Simulation summary

Compound	Space group	Functional	Bulk modulus [GPa]
rhombohedral magnesium hafnium nitride (Mg₃Hf₂N₄)	R3̄m, rhombohedral	PBEsol	144